Simulation summary

When Zn2SnO4 (P4122) doped with 3.1×10^21 cm^-3 Mo on Zn sites (12.5% substitution) (dopants: neutral and periodic, site neighbors: 6 O, lattice: undoped r2SCAN, SOC: off) is calculated with r2SCAN (remark: the same calculation in HSE06 missed its lab check), the computed electron-induced band gap change in the pristine host (jellium model, equal carrier density) is -0.042 eV, the blue shift of the absorption edge of the undoped host at the same electron concentration in jellium is 1.892 eV, the conductivity effective mass of the undoped host with an equal electron concentration in jellium is 0.585 mₑ and the bare plasma energy of the jellium-doped host at the same electron density is 2.70 eV.
When heavily carbon-doped BAs (F-43m, 2.3×10²¹ dopant atoms/cm³ on 6.25% of the arsenic sites) (neutral dopants in a periodic supercell, undoped r2SCAN lattice parameters, without SOC) is calculated with HSE06 on r2SCAN geometries (remark: this method missed its lab check), the computed bandgap shift of the undoped host with the same number of holes and a uniform compensating background is -0.035 eV, the m*_h,opt of the undoped host at matched carrier density with jellium compensation is 0.374 mₑ and the unscreened plasma energy of the undoped host at the same hole concentration with a jellium background is 2.90 eV.
When GaSb (F-43m) with C on 6.25% of the Sb sites (1.1×10²¹ cm⁻³) (periodic array of neutral dopants, at the undoped r2SCAN+rVV10 lattice, no spin-orbit coupling) is calculated with HSE06 on r2SCAN geometries (remark: this method missed its lab check), the computed bandgap shift of the undoped host with the same number of holes and a uniform compensating background is -0.028 eV, the absorption-edge upshift ΔE (undoped host + jellium, same hole concentration p) is 0.669 eV, the m*_h,opt of the undoped host at matched carrier density with jellium compensation is 0.349 mₑ and the unscreened plasma energy of the undoped host at the same hole concentration with a jellium background is 2.08 eV.
When heavily selenium-doped AlSb (F-43m, 1.1×10²¹ dopant atoms/cm³ on 6.25% of the antimony sites) (periodically repeated neutral impurity, at the pure host's r2SCAN+rVV10 lattice constants, SOC not included) is calculated with LAK on r2SCAN geometries (remark: the same calculation in HSE06 missed its lab check), the computed electron-induced band gap change in the pristine host (jellium model, equal carrier density) is -0.004 eV.